{"formula": "RbBeI3", "sg": "C2/m", "case": "Br_I center (3-fold site), on 1 of 18 sublattice sites", "xc": "DFT-HSE06", "lattice constant a [Å]": 12.89, "lattice constant b [Å]": 10.20, "lattice constant c [Å]": 6.289, "mean distance from the doped site to its 2 nearest neighbours [Å]": 2.220, "change in volume per atom [%]": -0.747}
{"formula": "Sc3GaN4", "sg": "Cmmm", "case": "neutral Sc-on-Ga antisite, 32-atom cell, from the pure elements", "xc": "DFT-HSE06", "remark": "doubtful: it includes the strain energy of another functional's geometry", "defect formation energy [eV]": -4.25}
{"formula": "Ca6Sb5P", "sg": "P31m", "xc": "DFT-r2SCAN", "density of states within about 0.4 eV of the Fermi level [states/eV per atom]": 0.124, "energy of mixing from CaP and CaSb in the P-62m structure [meV/atom]": 30.11}
{"formula": "CaGeP2O8", "sg": "C2/c", "case": "V_Ca[0] center, 48-atom host supercell", "xc": "SOGGA11", "remark": "doubtful: the moment doesn't fit the electron count, so bands are partly filled on this k-mesh", "net spin moment of the cell [μB]": 1.71, "largest spin moment on one atom [μB]": 0.244}